First-principles data

a-LaAlO3, reaction Al-O + H2O → Al-OH + H-O of one molecule with one Al-O bond, for cleavage of one typical 1.73 Å bond between the Al under attack (bound to 4 O) and the departing O (bound to 2 Al and 2 La, at 84°, 118° and 131° to that bond) by r2SCAN on r2SCAN+rVV10 geometries (remark: barely checked against measurements; a learned potential made the glass; other bonds change too; probably about 0.2 eV too low, to judge by coupled cluster on molecules; the search is unsure in glasses with a metal; the attacked bond doesn't fully break) -> relative TS energy ΔETS (w.r.t. the gas-phase reactant and guest-free glass) 1.28 eV
amorphous GeSe, reaction Ge-Ge + HF → Ge-F + H-Ge of one molecule with one Ge-Ge bond, at one 2.5 Å bond picked as typical, with the attacked Ge bonded to 2 Se and 2 Ge, and the leaving Ge to 2 Se and 2 Ge at angles of 92°, 99° and 144° to the bond by r2SCAN+rVV10 (remark: barely checked against measurements; a learned potential made the glass; probably about 0.2 eV too low, to judge by coupled cluster on molecules) -> relative TS energy ΔETS (w.r.t. the gas-phase reactant and guest-free glass) 1.52 eV, reaction barrier measured from the molecule's most stable state beside the bond 2.02 eV
amorphous GeS2, reaction S-S + NH3 → S-NH2 + H-S of one molecule with one S-S bond, at one 2.06 Å bond picked as typical, with the attacked S bonded to 2 S, and the leaving S to 1 S and 1 Ge at an angle of 96° to the bond by r2SCAN+rVV10 (remark: barely checked against measurements; a learned potential made the glass; probably about 0.2 eV too low, to judge by coupled cluster on molecules) -> relative TS energy ΔETS (w.r.t. the gas-phase reactant and guest-free glass) 1.29 eV, reaction barrier measured from the molecule's most stable state beside the bond 1.75 eV
a-InGaZnO4, reaction Ga-O + H2O → Ga-OH + H-O of one molecule with one Ga-O bond, lowest value found among bonds of this type by rev-vdW-DF2 on r2SCAN+rVV10 geometries (remark: barely checked against measurements; a learned potential made the glass; probably about 0.2 eV too low, to judge by coupled cluster on molecules; the search is unsure in glasses with a metal; the molecule may have easier ways to react; a higher saddle may lie on the way) -> relative TS energy ΔETS (w.r.t. the gas-phase reactant and guest-free glass) -0.01 eV
hydroxylated (0001) surface of α-Al2O3 with a bridging OH density of 15.3 nm⁻², reaction O-AlEt2* + O3 → O-AlEt(CH2CH2-OOOH)* (oxidant's insertion; following O-H* + AlEt3 → O-AlEt2* + C2H6; the grafted Al is bonded to one O and one OH of the surface), slab model with a 1.37 nm² lateral cell by r2SCAN+rVV10 (remark: not checked against measurements; a barrierless path may exist; a lower path may exist; one determinant describes ozone poorly) -> transition-state energy relative to the separated reactants -0.37 eV, reverse activation energy 1.94 eV
hydroxylated bixbyite Y2O3(111) surface with a bridging OH density of 3.1 nm⁻², reaction O-H* + Y(EtCp)3 → O-Y(EtCp)2* + EtCpH (first ligand exchange), slab model with a 1.94 nm² lateral cell by RPBE//r2SCAN+rVV10 (remark: r2SCAN+rVV10 missed its lab check on barriers) -> transition-state energy relative to the separated reactants 1.61 eV, Eb,rev referenced to the adsorbed products 0.76 eV
uncovered Al(111) surface, reaction CCTBA → CO* + C11H10Co2O5* (dissociative adsorption), slab model with a 1.10 nm² lateral cell by RPBE//r2SCAN+rVV10 (remark: r2SCAN+rVV10 missed its lab check on barriers) -> transition-state energy relative to the separated reactants 1.87 eV, reverse activation energy 0.37 eV
a-CaMgSi2O6, reaction Ca-O + H2 → Ca-H + H-O of one molecule with one Ca-O bond, lowest value found among bonds of this type by rev-vdW-DF2 on r2SCAN+rVV10 geometries (remark: barely checked against measurements; a learned potential made the glass; probably about 0.2 eV too low, to judge by coupled cluster on molecules; the search is unsure in glasses with a metal; the attacked bond doesn't fully break) -> relative TS energy ΔETS (w.r.t. the gas-phase reactant and guest-free glass) 0.99 eV
P2O5-SiO2 glass with an atomic ratio Si:P of 8:1 (model composition Si32P4O74), reaction P=O + H2 → P(H)-OH of one molecule with one P=O bond, lowest value found among bonds of this type by PBE0-D3(BJ) on r2SCAN+rVV10 geometries (remark: barely checked against measurements; the glass is a bond-switching model; probably about 0.2 eV too low, to judge by coupled cluster on molecules) -> relative TS energy ΔETS (w.r.t. the gas-phase reactant and guest-free glass) 1.54 eV
a-WO3, reaction W-O + HCl → W-Cl + H-O of one molecule with one W-O bond, scission of a representative 1.93 Å bond, with 6 O around the attacked tungsten and 2 W subtending 109° at the leaving oxygen by r2SCAN+rVV10 (remark: barely checked against measurements; a learned potential made the glass; its cells are open ones, with large voids; probably about 0.2 eV too low, to judge by coupled cluster on molecules; the search is unsure in glasses with a metal; the attacked bond doesn't fully break) -> relative TS energy ΔETS (w.r.t. the gas-phase reactant and guest-free glass) 0.53 eV, reaction barrier measured from the molecule's most stable state beside the bond 0.99 eV
organosilicate glass (SiCOH) with CH2 as a quarter of its bridges (modelled as Si32C16O48H32), reaction Si-C + CH3OH → Si-OCH3 + H-C of one molecule with one Si-C bond, at one 1.88 Å bond picked as typical, with the attacked Si bonded to 2 O and 2 C, and the leaving C to 2 H and 2 Si at angles of 107°, 108° and 118° to the bond by r2SCAN on r2SCAN+rVV10 geometries (remark: barely checked against measurements; the glass is a bond-switching model; probably about 0.2 eV too low, to judge by coupled cluster on molecules) -> relative TS energy ΔETS (w.r.t. the gas-phase reactant and guest-free glass) 2.20 eV, reaction barrier measured from the molecule's most stable state beside the bond 2.49 eV
a-Ta2O5, reaction Ta-O + HBr → Ta-Br + H-O of one molecule with one Ta-O bond, lowest value found among bonds of this type by r2SCAN on r2SCAN+rVV10 geometries (remark: barely checked against measurements; a learned potential made the glass; probably about 0.2 eV too low, to judge by coupled cluster on molecules; the search is unsure in glasses with a metal; the molecule may have easier ways to react; the attacked bond doesn't fully break) -> relative TS energy ΔETS (w.r.t. the gas-phase reactant and guest-free glass) 1.04 eV
amorphous Ga2O3, reaction Ga-O + H2 → Ga-H + H-O of one molecule with one Ga-O bond, lowest found in a search over such bonds by PBE0-D3(BJ) on r2SCAN+rVV10 geometries (remark: barely checked against measurements; a learned potential made the glass; probably about 0.2 eV too low, to judge by coupled cluster on molecules; the search is unsure in glasses with a metal; reducing the cations instead may be far more favourable; includes a lasting rearrangement of the glass) -> relative TS energy ΔETS (w.r.t. the gas-phase reactant and guest-free glass) 0.40 eV
amorphous Si2N2O with 1.7 NH2, 3.4 OH and 3.4 NH per nm², etch step (*NH)(*O)SiF2 + HCl(g) → (*NH)SiClF2 + *OH (HCl breaking the Si-O back bond; once the site has reacted with 1 HF), at the Si that starts bonded to F at 1.58, F at 1.60, O at 1.62 and N at 1.68 Å, whose 1.62 Å bond breaks, 1.18 nm² cell by RPBE//r2SCAN+rVV10 (remark: r2SCAN+rVV10 missed its lab check on barriers; a higher saddle may lie on the way; its edge-sharing tetrahedra may be unusually reactive; one patch of a glass that a learned potential made; one site of one small amorphous model; the saddle covers only a later part of the step; the surface is metastable, as it has a lower form) -> transition-state energy relative to the separated reactants 1.74 eV
otherwise H-saturated 4H-SiC(0001), reaction PH3(g) → PH2* + H* (dissociative adsorption) at two neighbouring top atoms (bare Si and bare Si), slab model with a 0.98 nm² lateral cell by ωB97M-V//r2SCAN+rVV10 (remark: r2SCAN+rVV10 missed its lab check on barriers; a spin crossing wasn't calculated; its electronic state is in doubt) -> transition-state energy relative to the separated reactants -1.20 eV
a-C:H with 36 at.% H (modeled as C96H54), reaction C-C + HBr → C-Br + H-C of one molecule with one C-C bond, typical single bond, r = 1.57 Å, attacked C (1 H, 3 C), leaving C (4 C, at 98°, 104° and 121° to the bond) by PBE0-D3(BJ) on r2SCAN+rVV10 geometries (remark: barely checked against measurements; the glass is a bond-switching model; probably about 0.2 eV too low, to judge by coupled cluster on molecules; the highest of 2 saddles; the product is barely a minimum) -> relative TS energy ΔETS (w.r.t. the gas-phase reactant and guest-free glass) 4.14 eV, reaction barrier measured from the molecule's most stable state beside the bond 2.86 eV
a-GeSe2, reaction Se-Se + CH3OH → Se-OCH3 + H-Se of one molecule with one Se-Se bond, typical homopolar bond of 2.35 Å, target Se with 1 Se and 1 Ge neighbours, departing Se with 1 Se and 1 Ge neighbours, making 100° with the bond by r2SCAN+rVV10 (remark: barely checked against measurements; a learned potential made the glass; probably about 0.2 eV too low, to judge by coupled cluster on molecules; the highest of 2 saddles) -> relative TS energy ΔETS (w.r.t. the gas-phase reactant and guest-free glass) 2.04 eV, reaction barrier measured from the molecule's most stable state beside the bond 2.50 eV
H-free amorphous silicon oxycarbide with 9 at.% C (Si42C10O64 model), reaction Si-C + HBr → Si-Br + H-C of one molecule with one Si-C bond, mean of representative bonds, n = 2 by rev-vdW-DF2 on r2SCAN+rVV10 geometries (remark: barely checked against measurements; the glass is a bond-switching model; probably about 0.2 eV too low, to judge by coupled cluster on molecules; the molecule may have easier ways to react; the search may have missed a lower form; at some sites a higher saddle may lie on the way) -> relative TS energy ΔETS (w.r.t. the gas-phase reactant and guest-free glass) 2.78 eV, reaction barrier measured from the molecule's most stable state beside the bond 3.21 eV
α-cristobalite SiO2(101) surface with 4.9 single silanols/nm², etch step (*O)SiF(CH3)2 + HF(g) + NH3(g) → *OH + NH3(g) + SiF2(CH3)2(g) (HF breaking the last Si-O back bond, with NH3 as the proton's relay), simulation box with 1.63 nm² in-plane area by RPBE//r2SCAN+rVV10 (remark: r2SCAN+rVV10 missed its lab check on barriers; a barrierless path may exist; a higher saddle may lie on the way) -> transition-state energy relative to the separated reactants 0.02 eV, reverse activation barrier with respect to the adsorbed final state 0.68 eV
a-Zr2Al2O7, reaction Zr-O + H2 → Zr-H + H-O of one molecule with one Zr-O bond, mean of representative bonds, n = 3 by r2SCAN on r2SCAN+rVV10 geometries (remark: barely checked against measurements; a learned potential made the glass; probably about 0.2 eV too low, to judge by coupled cluster on molecules; the search is unsure in glasses with a metal; at some sites the attacked bond doesn't fully break; at some sites a higher saddle may lie on the way) -> relative TS energy ΔETS (w.r.t. the gas-phase reactant and guest-free glass) 2.49 eV
non-crystalline SiOCN with 11 atom % H (represented by Si40O40N18C10H14), reaction Si-O + HBr → Si-Br + H-O of one molecule with one Si-O bond, one site selected for low final-state energy, d(Si–O) = 1.67 Å, ∠Si–O–Si = 153°, attacked Si with 3 O and 1 C neighbors, leaving O with 2 Si by rev-vdW-DF2 on r2SCAN+rVV10 geometries (remark: barely checked against measurements; the glass is a bond-switching model; probably about 0.2 eV too low, to judge by coupled cluster on molecules) -> relative TS energy ΔETS (w.r.t. the gas-phase reactant and guest-free glass) 1.08 eV, reaction barrier measured from the molecule's most stable state beside the bond 1.66 eV
amorphous SiCN:H with a hydrogen content of 21 at.% (simulation cell Si46N32C26H28), reaction Si-C + H2 → Si-H + H-C of one molecule with one Si-C bond, at one bond of length 2.03 Å chosen for a low saddle-point energy, nearest neighbours 2 N and 2 C for the attacked Si and 4 Si for the leaving C (at 112°, 121° and 131° relative to the bond) by rev-vdW-DF2 on r2SCAN+rVV10 geometries (remark: barely checked against measurements; the glass is a bond-switching model; other bonds change too; this glass's gap and easiest reactions may be those of defects; probably about 0.2 eV too low, to judge by coupled cluster on molecules) -> relative TS energy ΔETS (w.r.t. the gas-phase reactant and guest-free glass) 1.49 eV, reaction barrier measured from the molecule's most stable state beside the bond 1.40 eV
a-As2Se3, reaction As-Se + HCl → As-Cl + H-Se of one molecule with one As-Se bond, scission of a representative 2.41 Å bond, with 3 Se around the attacked arsenic and 2 As subtending 93° at the leaving selenium by rev-vdW-DF2 on r2SCAN+rVV10 geometries (remark: barely checked against measurements; a learned potential made the glass; probably about 0.2 eV too low, to judge by coupled cluster on molecules; the highest of 2 saddles) -> relative TS energy ΔETS (w.r.t. the gas-phase reactant and guest-free glass) 0.76 eV
a-ZnSnO3, reaction Zn-O + NH3 → Zn-NH2 + H-O of one molecule with one Zn-O bond, mean of representative bonds, n = 3 by r2SCAN on r2SCAN+rVV10 geometries (remark: barely checked against measurements; a learned potential made the glass; probably about 0.2 eV too low, to judge by coupled cluster on molecules; the search is unsure in glasses with a metal; at some sites it includes a lasting rearrangement of the glass; at some sites the energy may include a settling of the glass) -> relative TS energy ΔETS (w.r.t. the gas-phase reactant and guest-free glass) 2.03 eV